First-principles data

According to r2SCAN-D4//ωB97X-D3(BJ), gaseous LaH(iPr)2 (name: hydridodiisopropyllanthanum) (remark: not checked against measurements) has a vertical ionization energy of 6.71 eV, an adiabatic IP of 6.21 eV, an electron affinity at the fixed neutral geometry of 0.28 eV, an adiabatic electron affinity including structural rearrangement of the anion of 0.44 eV and an anion vertical detachment energy (after anion rearrangement) of 0.63 eV.
According to GGA-PBEsol, Bi on Nb's site at the 1/2⟨111⟩ screw dislocation in Nb (Im-3m) (Burgers vector 1/2⟨111⟩, line along ⟨111⟩, one defect per 8.5 Å of line) (remark: the same calculation in r2SCAN missed its lab check in other metals; only the best place tried, as it's hardly bound or is repelled) has an Eb to the dislocation, positive if attractive of -0.08 eV.
At the r2SCAN meta-GGA level, an O atom (bonded to 3 Ga; 2.74 Å from the defect) at an O vacancy holding one H (charge -1; as H on metal; the missing O was bonded to 3 Ga; nearest metals Ga at 2.0 Å, Ga at 2.0 Å, Ga at 2.6 Å, Ga at 2.7 Å and Ga at 3.0 Å) in a-Ga₂O₃ (remark: not checked against measurements; a learned potential made the glass; metals trap two of the electrons; without the cell's charged background, about 0.2 eV higher per unit of positive charge; with the core hole its sign may differ) shows a ΔEB(O 1s, initial state) with respect to the pristine-film O average of 0.36 eV and a defect-induced initial-state shift in the O 1s binding energy of the same atom of -0.23 eV.
At the r2SCAN+rVV10 level, ferroelectric orthorhombic (Pca2_1) Hf₀.₅Zr₀.₅O₂(001) sandwiched between short-circuited Si-terminated CoSi₂(001) electrodes (8 cation planes thick, ordered alloy, fluorite-type CoSi2 strained to fit the film, abrupt single-domain model, polarization counted from cubic fluorite, with 1 O added for each outermost cation at its top interface, polarized away from the top interface) (remark: not checked against measurements; the electrode is strained by up to 5.1%; includes any change in the interface's reconstruction) shows an energy relative to the stoichiometric interface (O₂ reference at 0 K, uncorrected) of -4.47 eV per O added.
At the LAK on r2SCAN geometries level, a Zn atom (bonded to 3 O; to 4 O without the defect; 2.11 Å from the defect) at an O vacancy holding one H (charge -1; as H on metal; the missing O was bonded to 1 Ga and 3 Zn; nearest metals Zn at 1.3 Å, Ga at 1.7 Å, Zn at 2.0 Å, Zn at 2.1 Å and Zn at 3.2 Å) in amorphous GaZnO_x (Ga/Zn = 1/2) (remark: such values missed their lab check; a learned potential made the glass; it may ionize in a larger cell; metals trap two of the electrons, and in HSE06 such forms are almost never as stable as charge +1) shows a QCC C_Q for Zn-67 of 43.2 MHz.
According to transition-state theory on r2SCAN+rVV10 with PBEsol's prefactor, a single adatom of Ru at a step of type A (square microfacet) on Ru(0001), its edge row having Si in every third site (remark: this method missed its lab check on barriers; functionals disagree on its spin; the slab's magnetism may be an artefact; the added element's arrangement is assumed) has a hopping rate per path along the step edge, at its foot, at 25 °C of 1.5e-07 s⁻¹, a hopping rate per path along the step edge, at its foot, at 100 °C of 0.0013 s⁻¹, a hopping rate per path along the step edge, at its foot, at 250 °C of 42 s⁻¹ and a hopping rate per path along the step edge, at its foot, at 400 °C of 13000 s⁻¹.
According to G0W0@ωB97X-D3(BJ)//ωB97X-D3(BJ), gaseous GaO2 (name: gallium dioxide) (remark: not checked against measurements) has an IE of occupied level 13, numbered from the top with degenerate levels merged of 30.6 eV and an IE of occupied level 14, numbered from the top with degenerate levels merged of 32.2 eV.
According to r2SCAN meta-GGA, an O atom (bonded to 3 Ga; 2.89 Å from the defect) at an O vacancy (charge +2; the missing O was bonded to 3 Ga; nearest metals Ga at 2.1 Å, Ga at 2.4 Å, Ga at 2.5 Å, In at 3.2 Å and Ga at 3.3 Å) in amorphous InGaO_x (In/Ga = 1/2) (remark: such values missed their lab check; a learned potential made the glass) has a ¹⁷O C_Q of 6.12 MHz and an electric field gradient asymmetry parameter of 0.17.
According to r2SCAN with semicore states, a Zn atom (bonded to 4 O at 1.90 to 2.07 Å) in amorphous In-Zn oxide (In:Zn = 1:2) (defect-free, quenched sample 5) (remark: such values missed their lab check; a learned potential made the glass) has a QCC C_Q for Zn-67 of 22.7 MHz.
At the r2SCAN meta-GGA level, an In atom (bonded to 5 O; 3.07 Å from the defect) at interstitial H (charge -1; as a hydroxyl; nearest metals In at 2.4 Å, Zn at 2.4 Å, In at 2.5 Å, Ga at 2.6 Å and In at 3.1 Å) in amorphous In-Ga-Zn oxide (In:Ga:Zn = 3:2:1) (remark: such values missed their lab check, which had only other elements; a learned potential made the glass; metals trap two of the electrons, and in HSE06 such forms are almost never as stable as charge +1) shows a ¹¹⁵In quadrupolar coupling constant C_Q of -117 MHz and an electric field gradient asymmetry parameter of 0.84.
At the r2SCAN on HSE06 geometries level, Hf on La's site next to Zr on La's site in hexagonal La2O3 (P-3m1) (charge +1, spin 1/2, about Cs symmetry, nucleus: La with 7 O at 2.38 to 2.89 Å, 3.49 Å from the atom with the most spin, mean of 2 alike) (remark: this charge is never the stable one; the isotropic part lacks core polarization) shows an isotropic hyperfine constant a_iso of ¹³⁹La of 26.0 MHz and an anisotropic ¹³⁹La hyperfine coupling constant b (A∥ = a + 2b) of 5.71 MHz.
According to r2SCAN meta-GGA, a near-interface V_O–N defect in the m-HfO₂(001)/a-SiO₂ stack (2.5 Å inside the m-HfO₂ layer, measured from interface 1) (remark: one site in one model; a metastable level in HSE06; the same calculation in HSE06 missed its lab check) has an E(+2/+1) − Ev, m-HfO₂ of 1.12 eV, an E(+1/0) − Ev, m-HfO₂ of 0.97 eV and an E(0/-1) − Ev, m-HfO₂ of 0.79 eV.
At the LAK on r2SCAN+rVV10 geometries level, 2H-WS₂ (P63/mmc) with a substitutional Zr_W density of 7.7×10²⁰ cm⁻³ (4.17% of the W sublattice) (layered bulk crystal, periodic neutral dopants, pristine r2SCAN+rVV10 cell, no SOC) (remark: not checked against measurements; its carriers just fill a band of the ordered array, and might be free in a random alloy) shows a shift of the valence band maximum on doping, referenced to the host atomic cores of 0.145 eV, a VBM spectral weight of 88 %, a projection of the VBM state onto Zr of 3.5 %, a doping-induced conduction band edge shift (aligned at the host cores) of 0.047 eV, a CBM spectral weight of 95 % and a zirconium character of the conduction band edge of 0.5 %.
At the HSE06 on r2SCAN geometries level, R3m InGaZnO₄ with 11.1% of the Ga atoms replaced by Mn (1.4×10²¹ cm⁻³) (periodically doped crystal, Ga and Zn segregated by layer, neutral dopants, cell held at the pristine r2SCAN size and shape, no spin-orbit interaction) (remark: not checked against measurements) shows a CB velocity ratio (doped/undoped, corrected for zone folding, at the EF expected for 1 e⁻ per dopant) of 0.98, a spectral weight retained by the unfolded CB at the energy that one electron per dopant would fill it to of 96 %, a Mn-derived fraction of the conduction band (CB) at the nominal Fermi level for one electron per impurity of 1.9 % and a pre-doping CB weight on the replaced atom at EF for 1 e⁻ per dopant of 1.8 %.
According to PBEsol (partly with r2SCAN force constants) + T-matrix and Boltzmann transport, Pt_{Ga} in wurtzite gallium(III) nitride (#186) (1 × 10^20 defects per cm^3, each with charge -1 and 2 unpaired electrons, no phonon scattering by free carriers) (remark: the same calculation in r2SCAN missed its lab check on dopants that give free carriers; leaves out scattering by the defect's spin or reorientation) has an average mass-only phonon-defect scattering rate at 1 THz of 0.18 ns⁻¹, an average mass-only phonon-defect scattering rate at 1.5 THz of 1.2 ns⁻¹, an average mass-only phonon-defect scattering rate at 2 THz of 5.7 ns⁻¹, an average mass-only phonon-defect scattering rate at 3 THz of 120 ns⁻¹, an average mass-only phonon-defect scattering rate at 4 THz of 60 ns⁻¹ and an average mass-only phonon-defect scattering rate at 6 THz of 32 ns⁻¹.
At the r2SCAN meta-GGA level, a free-standing 2.9 nm thick (110) film of molybdenum (#229) (13 atomic planes, ordered array of 7.1 F adatoms per nm² on the upper surface, at 300 K, current flow in the [11̄1̄] direction, resolved by projecting onto atom-centered spheres) shows a layer-resolved ballistic conductance fraction (layer 12 from the top) of 6.6 % and a layer-resolved ballistic conductance fraction (layer 13 from the top) of 12.9 %.
According to PBE0-D3(BJ)//ωB97X-D3(BJ), gaseous SiF2(NiPr2) (name: (diisopropylamido)difluorosilicon) (remark: not checked against measurements; the ion is at best metastable) has an adiabatic IP of 6.72 eV.
At the PBEsol on HSE06 geometries level, a vanadium atom occupying a Hf lattice site in monoclinic hafnia (#14) (charge +2, spin 1/2, about C1 symmetry, nucleus: V with 6 O at 1.73 to 2.25 Å, part of the defect, 2.85 Å from the atom with the most spin) (remark: not checked against measurements; a lower, rearranged state exists) shows a vanadium-51 quadrupolar coupling CQ of -2.93 MHz.
At the optB88-vdW//rev-vdW-DF2 level, the step CH₃CH₂OH* → CH₃CH₂O* + H* on hfac-precovered Rh(111) (1.3 hfac/nm²) (1.57 nm² cell, hfac: hexafluoroacetylacetonate) (remark: the same calculation in rev-vdW-DF2 missed its lab check on clean surfaces' barriers; any barrier to entering the layer is left out) shows an Ea,app (from the gas-phase reactant) of -0.15 eV.
According to r2SCAN meta-GGA, the (S_{Si}–Sb_{Si}) defect complex in diamond cubic silicon (global-minimum configuration found for each charge state) has a relaxation volume for q = +1, EF at the VBM of 11.0 Å³, a trace of the relaxation volume tensor for q = +1, EF at the CBM of 8.2 Å³, a strain derivative of the defect formation energy, dE_f/dε, for biaxial tension in the (001) plane, q = +1, EF at the VBM of -84 meV/%, a rate of change of the formation energy with uniaxial-stress tensile strain along [110], q = +1, Fermi energy at the valence band edge, lowest value over orientations of -87 meV/% and a max. dE_f/dε over orientations (uniaxial stress ∥ [110], tensile ε > 0, q = +1, EF = E_VBM) of 8 meV/%.
According to r2SCAN meta-GGA, an O atom (bonded to 1 In and 3 Ga; 3.13 Å from the defect) at interstitial H (charge +1; as a hydroxyl; nearest metals Ga at 2.4 Å, Ga at 2.5 Å, Ga at 2.5 Å, Zn at 2.6 Å and In at 3.1 Å) in amorphous multicomponent oxide with In, Ga and Zn cations in a mole ratio of 1:3:2 (remark: not checked against measurements; a learned potential made the glass; without the cell's charged background, about 0.2 eV higher per unit of positive charge; with the core hole its sign may differ) has a ΔEB(O 1s, initial state) with respect to the pristine-film O average of 0.48 eV and a defect-induced initial-state shift in the O 1s binding energy of the same atom of 0.44 eV.
At the HSE06 hybrid DFT level, a threefold-coordinated As with a dangling bond, bonded to one As, one Ga and one In, near the interface of Al₂O₃ on the As-terminated In₀.₅Ga₀.₅As(001) surface (1.4 Å into the In0.5Ga0.5As from interface 2, the lower As-terminated (001) face of In0.5Ga0.5As against Al2O3, total charge 0, reaction: among the atoms of As-H + HF, a step that breaks As-H, As-H and Al-F and forms As-F and H-H) (remark: one path at one site in one model; an end point may not be fully relaxed; the path dips below its end; not checked against measurements) shows a ΔE = E_final − E_initial of 2.19 eV.
According to ωB97M-V/SMD//B3LYP-D4, the second transition state in the aqueous cleavage of the Ge-Ge bond of Ge(GeH3)(OH)2-GeH3 (a cluster model of germanium) by HF (1 further explicit water, etchant at 1 mol/L, direct path with no adduct; at this point: H transfer) has an IAO atomic charge at the Ge centre of 1.38 e and an IAO atomic charge on the departing Ge atom of -0.38 e.
At the RPBE//rev-vdW-DF2 level, the reaction Al(C2H5)* → Al* + C2H5* on Al/Cu-terminated η2-CuAl(001) (axes b < c < a) (remark: this method puts whole depositions too far uphill) shows a ΔrE for separately adsorbed species of 0.00 eV.